Simulation summary

When O_i in amorphous InGaZnO4 (charge -2, as an oxide ion, with O bonded to Zn at 1.95 Å, Zn at 1.99 Å, Ga at 2.01 Å, In at 2.43 Å) is calculated with r²SCAN (remark: a learned potential made the glass), the highest harmonic wavenumber of the defect's atoms, with the host held is 548 cm-1 and the Bader charge of that O is -1.31 e.